{"formula": "GeS2", "sg": "Ibam", "case": "neutral H interstitial, under -2.4% of biaxial strain in the (001) plane, 36-atom cell, Ge-rich", "xc": "rVV10", "ΔE_f [eV]": 1.07}
{"formula": "niobium arsenide (NbAs2)", "sg": "C2/m", "case": "neutral antisite As on the Nb sublattice (As_Nb), supercell of 36 atoms, under arsenic-rich conditions", "xc": "PET-OMat-S (machine-learned potential)", "ΔE_f [eV]": 1.68}
{"formula": "β-MnO2", "case": "neutral O self-interstitial (O_i), supercell of 24 atoms, under manganese-rich conditions", "xc": "LDA", "remark": "doubtful: it includes the strain energy of another functional's geometry", "ΔE_f [eV]": 7.78}
{"formula": "ordered Mg0.125Zn0.875O", "sg": "Pm", "case": "neutral O vacancy (V_O) (site 4 of 8), relative to the pure elements, supercell of 32 atoms", "xc": "MACE-MPA-0 (machine-learned potential)", "ΔE_f [eV]": 4.40}